DFT results

r2SCAN meta-GGA gives MgZr3Tc8 (space group P3m1) an energy relative to competing phases of 10 meV/atom and a density of states at the Fermi level of 0.93 per eV per atom.
r2SCAN meta-GGA predicts that orthorhombic Ba3Zn2Ga4 (space group Cmmm) has an energy relative to competing phases of 35 meV/atom.
r²SCAN+rVV10 gives tetragonal MgP4 (space group P41212) an energy relative to competing phases of -108 meV/atom.
r2SCAN meta-GGA gives tetragonal ZrNb2C3 (space group P4/nmm) an energy relative to competing phases of 37 meV/atom.
r²SCAN+rVV10 predicts that CsAg3Hg2SnAs4Te2Se10 (space group P1) (remark: with spin-orbit coupling) has an energy relative to competing phases of 31 meV/atom.
r2SCAN meta-GGA predicts that rhombohedral Ca5MgZn8O2N8 (space group R-3m) has an energy relative to competing phases of 31 meV/atom.
r2SCAN meta-GGA predicts that rhombohedral MgPd3O7 (space group R-3) has an energy relative to competing phases of 66 meV/atom.
r²SCAN+U gives Mg3WO6 (space group Pc) an energy relative to competing phases of 59 meV/atom.
r2SCAN meta-GGA gives rhombohedral MgSi8C8 (space group R-3m) an energy relative to competing phases of 30 meV/atom.
r2SCAN meta-GGA gives rhombohedral Cs2Rb2Se (space group R-3m) an energy relative to competing phases of 58 meV/atom and a density of states at the Fermi level of 0.41 per eV per atom.
r²SCAN+U predicts that rhombohedral FeGaRh2O6 (space group R3) has an energy relative to competing phases of 21 meV/atom.
r2SCAN meta-GGA gives antiferroelectric orthorhombic PbHfO3 (remark: with spin-orbit coupling) an energy relative to competing phases of 35 meV/atom.
r2SCAN meta-GGA gives hexagonal ScW2C3 (space group P63/mmc) (remark: with spin-orbit coupling) an energy relative to competing phases of 131 meV/atom.
r2SCAN meta-GGA gives Si3Te5Se (space group P21/c) an energy relative to competing phases of 12 meV/atom.
r2SCAN meta-GGA predicts that cubic Hf3TiNi2 (space group Fd-3m) has an energy relative to competing phases of 44 meV/atom and a density of states at the Fermi level of 0.80 per eV per atom.
r2SCAN meta-GGA gives Rb6Sn2O7 (space group P21) an energy relative to competing phases of 25 meV/atom.
r²SCAN+U predicts that Mg4VO5 (space group R-3m) has an energy relative to competing phases of 0 meV/atom.
r2SCAN meta-GGA gives Ti2Nb2W3Si4N13 (space group P3m1) (remark: with spin-orbit coupling) an energy relative to competing phases of 51 meV/atom.
HSE06+D3 gives tetragonal Li2HgSnTe4 (space group I-42m) an energy relative to competing phases of 27 meV/atom.
r2SCAN meta-GGA predicts that Ba2Ca2Zn3As3F5 (space group P4/nmm) has an energy relative to competing phases of 35 meV/atom.
r²SCAN+rVV10 predicts that orthorhombic MgCdSb4 (space group F222) has an energy relative to competing phases of 30 meV/atom.
r2SCAN meta-GGA predicts that rhombohedral Ba3Sr3Au4Al4O10 (space group R3) (remark: with spin-orbit coupling) has an energy relative to competing phases of 112 meV/atom.
r2SCAN meta-GGA predicts that La4Ti2W7O27 (space group P321) has an energy relative to competing phases of 46 meV/atom and a density of states at the Fermi level of 0.19 per eV per atom.
r2SCAN meta-GGA predicts that orthorhombic ZrSnO4 (space group Cmmm) has an energy relative to competing phases of 41 meV/atom.